Calculated properties

| crystal | symmetry | method | result |
|---|---|---|---|
| DyCu4In | No. 216 | r2SCAN meta-GGA | absorptive part of the interband relative permittivity at 3 eV 13; absorptive part of the interband relative permittivity at 5 eV 7.7 |
| Mg4InGa2 | No. 166 | r2SCAN meta-GGA | absorptive part of the interband relative permittivity at 0.5 eV 29; absorptive part of the interband relative permittivity at 0.75 eV 30; absorptive part of the interband relative permittivity at 1 eV 62; absorptive part of the interband relative permittivity at 1.25 eV 73; absorptive part of the interband relative permittivity at 1.5 eV 78; absorptive part of the interband relative permittivity at 2 eV 33 |
| IrCu4Zn3 | No. 71 | r2SCAN meta-GGA | absorptive part of the interband relative permittivity at 3 eV 9.2; absorptive part of the interband relative permittivity at 5 eV 7.7 |
| HfRh | No. 62 | r2SCAN meta-GGA | absorptive part of the interband relative permittivity at 0.5 eV 68; absorptive part of the interband relative permittivity at 0.75 eV 58; absorptive part of the interband relative permittivity at 1 eV 37; absorptive part of the interband relative permittivity at 1.25 eV 26; absorptive part of the interband relative permittivity at 1.5 eV 21; absorptive part of the interband relative permittivity at 2 eV 18 |